DFT results

MoSi2N4/SnS2 heterobilayer by HSE06 with r²SCAN's spin-orbit shift → calculated Eg(SnS2) 2.46 eV, calculated Eg(MoSi2N4) 2.40 eV